First-principles data

crystal, space group, case, theory, net magnetic moment μ [μB/atom]
iron monoboride (001), Cmcm, 8.9 Å film, DFT-r2SCAN, 0.90